According to PBEsol, the band of the symmetric C-H stretch of CH2 bonded to two C (mixed with the symmetric C-H stretch of CH3 bonded to C; one mode per cell) at the reacting site before the step O-H* + O-Si(nPr)Cl2* → (O)2Si(nPr)Cl* + HCl (earlier: Si(nPr)Cl3 binds at O-H and loses Cl as HCl) on SiO2 (amorphous, surface OH: 4.1 nm⁻²) (computational cell 1.5 nm² in area) (remark: such values missed their lab check in r2SCAN+rVV10; one small patch, and a learned potential made the glass) has a harmonic wavenumber of 2942 cm-1.